Computed values

* Mo3ReSe8 [Imm2], As-for-Se substitution (site 4 of 4), 1 out of 16: mBEEF density of states within about 0.4 eV of the Fermi level 0.205 states/eV per atom
* hexagonal B2Ti, Cr-for-Ti substitution, doped with 25% chromium: LDA density of states within about 0.4 eV of the Fermi level 0.322 states/eV per atom, spin polarisation near the Fermi level 8.14 %, net spin moment of the cell 0.821 μB, largest spin moment on one atom 0.745 μB
* CrNbCN [P4/mmm], H substituting for N, 1 in 8: PBEsol density of states within about 0.4 eV of the Fermi level 0.395 states/eV per atom, net spin moment of the cell 0.000 μB, largest spin moment on one atom 2.140 μB
* BSe2Ta2, S-for-Se substitution in a sheet, 1 out of 14: TASK density of states within about 0.4 eV of the Fermi level 0.274 states/eV per atom
* Co4CuAgSn8 [C2/m]: r2SCAN density of states within about 0.4 eV of the Fermi level 0.578 states/eV per atom, energy of mixing from Co2CuSn4 and Co2AgSn4 in the R-3m structure 8.371 meV/atom
* Ni6TaZn [P-6m2], Au-for-Zn substitution, 1 out of 6: r2SCAN+SOC density of states within about 0.4 eV of the Fermi level 0.821 states/eV per atom
* Au2Ca2PSb [P3m1], neutral vacant Ca site (site 1 of 2), supercell of 24 atoms: SCAN+rVV10 (remark: doubtful) density of states within about 0.4 eV of the Fermi level 0.262 states/eV per atom
* cubic perovskite BaNbO3 [Pm-3m]: optB88-vdW (remark: doubtful: the k-mesh, or the interpolation on it, may be too coarse) density of states within about 0.4 eV of the Fermi level 0.301 states/eV per atom